Computed values

Calculations on orthorhombic Cd<sub>2</sub>Al (space group No. 65) with PET-OMAD-S (machine-learned potential) yield a formation energy from the elements of 0.1 eV atom⁻¹.

With AM05, we obtain for tetragonal TaWMo<sub>3</sub> (space group No. 107) a density of states within about 0.2 eV of the Fermi energy of 0.380 states/eV per atom.

With hybrid DFT (HSE06), we obtain for La6Zn4AlSn (space group I4/mmm) (remark: doubtful: it includes the strain energy of another functional's geometry) a formation energy from the elements of -0.4 eV atom⁻¹.

With hybrid DFT (HSE06), we obtain for CdZn4S4Te (space group R3m) a m<sub>e</sub>* of 0.18 m0.